- bare AlN (10-10) substrate, surface N atom (bonded to 3 Al, and to Si of the adsorbate; 0.2 Å above the adsorbate-free surface's top heavy atom) beside reacted SiH2I2 (split into H2ISi (on Al and N) and I (on Al)), θ = 1.08 nm⁻²: r2SCAN+rVV10 (remark: other products may be lower) d_min(N–Al) 1.96 Å, length of the longest nitrogen–aluminum bond 1.97 Å, length of the N-Si bond to the adsorbed species 1.74 Å